DFT results

## orthorhombic NaTlPtO4 (Imma)
r²SCAN results
E_f: -1.0 eV/atom

## monoclinic Ca4Bi2O (P21/m)
r²SCAN+rVV10 results
E_f: -1.7 eV/atom

## Gd2W2O9 (Pbcn)
r²SCAN results
E_f: -2.9 eV/atom
measured: Gd2W2O9 (P21/c): formation enthalpy -3795 kJ/mol (298 K)

## orthorhombic Ca6Tl5Sn (Cmmm)
r²SCAN results
E_f: -0.6 eV/atom